DFT results

## NbVAu8Ag2 (space group P4/mmm)
DFT (PBEsol) results
ΔE_f: -0.07 eV atom⁻¹

## MgNb2Pt4Zn (space group R-3m)
r2SCAN meta-GGA results
atomic volume: 16.1 A^3/atom